When an ordered monolayer of the carboxylic acid C12H22O2 (R-COOH → RCOO* + H*, R = undec-10-enyl, H* on a surface anion) on clean monoclinic ZrO2(-111) is calculated with optB88-vdW on rev-vdW-DF2 geometries (remark: this kind of calculation missed its lab check), the coverage Γ with the lowest energy per adsorbed molecule (2.25 or 4.51) is 2.25 molecules/nm².
We ran r²SCAN+rVV10 on rev-vdW-DF2 geometries on an ordered monolayer of the carboxylic acid C7H6O2 (R-COOH → RCOO* + ½ H2, R = phenyl) on unmodified copper (110) (remark: this kind of calculation missed its lab check) and found that its most stable coverage by energy per molecule (among 3.19, 3.72 and 4.46) is 4.46 molecules/nm².
We ran BEEF-vdW on rev-vdW-DF2 geometries on an ordered monolayer of the alcohol C8H18O (R-OH → RO* + H*, R = octyl, H* on a surface anion) on bare RuO2(110) (remark: this kind of calculation missed its lab check; r2SCAN+rVV10's magnetism here may be an artefact; at one density or more, protons moved, so the layer isn't quite the equation's product; at one density or more, without spin, though the layer may be magnetic) and found that its most stable coverage by energy per molecule (among 2.55, 3.4 and 5.1) is 2.55 molecules/nm².
When an ordered monolayer of the carboxylic acid C7H5F9O2 (R-COOH → RCOO* + ½ H2, R = 1H,1H,2H,2H-perfluorohexyl) on unmodified tantalum (110) is calculated with rev-vdW-DF2 (remark: this kind of calculation missed its lab check; at one density or more, a carboxylate has bent over, and binds through its carbon too), the most stable coverage by energy per molecule (among 2.61, 3.26 and 3.72) is 3.26 molecules/nm².
When an ordered monolayer of C6H6O (R-OH → RO* + ½ H2, R = phenyl) on unmodified silver (111) is calculated with rev-vdW-DF2 (remark: this kind of calculation missed its lab check), the most stable coverage by energy per molecule (among 3.47, 3.97 and 4.63) is 4.63 molecules/nm².
When an ordered monolayer of the phosphonic acid C8H19O3P (R-PO(OH)2 → RPO3* + H2, R = octyl) on unmodified iridium (111) is calculated with optB88-vdW on rev-vdW-DF2 geometries (remark: this kind of calculation missed its lab check), the most stable coverage by energy per molecule (among 3.93, 4.49 and 5.24) is 4.49 molecules/nm².
We ran optB88-vdW on rev-vdW-DF2 geometries on an ordered monolayer of the phosphonic acid C12H24F3O3P (R-PO(OH)2 → RPO3H* + H*, R = 12,12,12-trifluorododecyl, H* on a surface anion) on uncovered (110) surface of SnO2 with the rutile structure (remark: this kind of calculation missed its lab check; sensitive to the slab's thickness; at one density or more, not every molecule is bonded to the surface; at one density or more, a proton has passed between the heads, so the equation gives their average form; at one density or more, protons moved, so the layer isn't quite the equation's product) and found that its most stable coverage by energy per molecule (among 2.33, 3.11 and 4.66) is 2.33 molecules/nm².
We ran BEEF-vdW on rev-vdW-DF2 geometries on an ordered monolayer of the amine C8H19N (R-NH2 → RNH2*, R = octyl) on uncovered (110) surface of GeO2 with the rutile structure (remark: this kind of calculation missed its lab check; sensitive to the slab's thickness; at one density or more, not every molecule is bonded to the surface) and found that its most stable coverage by energy per molecule (among 2.8, 3.74 and 4.2) is 2.80 molecules/nm².
When an ordered monolayer of the phosphonic acid C6H7O3P (R-PO(OH)2 → RPO3H* + H*, R = phenyl, H* on a surface anion) on bare hexagonal La2O3(0001) is calculated with r²SCAN+rVV10 on rev-vdW-DF2 geometries (remark: this kind of calculation missed its lab check; at one density or more, protons moved, so the layer isn't quite the equation's product; at one density or more, includes a rearrangement of the surface), the most stable coverage by energy per molecule (among 2.99, 3.74 and 4.99) is 2.99 molecules/nm².
When an ordered monolayer of C6H6O (R-OH → RO* + ½ H2, R = phenyl) on unmodified tungsten (110) is calculated with optB88-vdW on rev-vdW-DF2 geometries (remark: this kind of calculation missed its lab check; at one density or more, a ring has leant over, and binds through its carbons), the most stable coverage by energy per molecule (among 3.54, 4.04 and 4.72) is 4.04 molecules/nm².
We ran BEEF-vdW on rev-vdW-DF2 geometries on an ordered monolayer of the carboxylic acid C5H10O2 (R-COOH → RCOO* + ½ H2, R = butyl) on bare WC(0001), ending in W (remark: this kind of calculation missed its lab check; at one density or more, a carboxylate has bent over, and binds through its carbon too) and found that its most stable coverage by energy per molecule (among 3.9, 4.55 and 5.47) is 5.47 molecules/nm².
We ran r²SCAN+rVV10 on rev-vdW-DF2 geometries on an ordered monolayer of the amine C12H27N (R-NH2 → RNH2*, R = dodecyl) on bare tetragonal SrTiO3(001), SrO-ended (remark: this kind of calculation missed its lab check) and found that its coverage Γ with the lowest energy per adsorbed molecule (3.3 or 4.95) is 4.95 molecules/nm².
When an ordered monolayer of the amine C4H11N (R-NH2 → RNH2*, R = butyl) on bare α-Al2O3(1-102) is calculated with BEEF-vdW on rev-vdW-DF2 geometries (remark: this kind of calculation missed its lab check), the coverage Γ with the lowest energy per adsorbed molecule (2.74 or 4.11) is 2.74 molecules/nm².
When an ordered monolayer of the phosphonic acid C6H7O3P (R-PO(OH)2 → RPO3H* + ½ H2, R = phenyl) on bare CoSi2(111), ending in a Si-Co-Si trilayer is calculated with optB88-vdW on rev-vdW-DF2 geometries (remark: this kind of calculation missed its lab check; at one density or more, a proton has passed between the heads, so the equation gives their average form; at one density or more, includes a rearrangement of the surface), the coverage Γ with the lowest energy per adsorbed molecule (3.28 or 4.1) is 4.10 molecules/nm².
We ran r²SCAN+rVV10 on rev-vdW-DF2 geometries on an ordered monolayer of the carboxylic acid C8H8O2 (R-COOH → RCOO* + ½ H2, R = benzyl) on bare TiN(100) (remark: this kind of calculation missed its lab check) and found that its most stable coverage by energy per molecule (among 3.2, 3.74 and 4.48) is 3.20 molecules/nm².
When an ordered monolayer of the amine C6H7N (R-NH2 → RNH2*, R = phenyl) on unmodified aluminum (111) is calculated with optB88-vdW on rev-vdW-DF2 geometries (remark: this kind of calculation missed its lab check; at one density or more, not every molecule is bonded to the surface), the most stable coverage by energy per molecule (among 3.63, 4.15 and 4.84) is 4.15 molecules/nm².